Simulation summary

Ta (Im-3m), randomly placed Mg atoms on Ta sites, 3.0 per 100 lattice sites by GGA-PBEsol -> typical nearest-neighbour Mg–Mg separation 4.72 Å, typical nearest-neighbor distance from Mg to Ta 2.89 Å, typical nearest-neighbour Ta–Ta separation 2.81 Å